First-principles data

Compound & Symmetry & Case & Functional & Result \\
\hline
Mn$_7$CuC$_2$ & #123 & - & r2SCAN & net moment 1.88 μB/atom \\
RuCo3 & Pm-3m & - & PBE & volume 11.4 Å³/atom \\
CuFeSe2 & P3m1 & -1.5% biaxial strain in the (0001) plane & PBEsol & net moment 0.89 μB/atom \\
3R-MoSSe & #160 & - & GW (G0W0 from PBEsol) & theoretical smallest direct gap 2.068 eV \\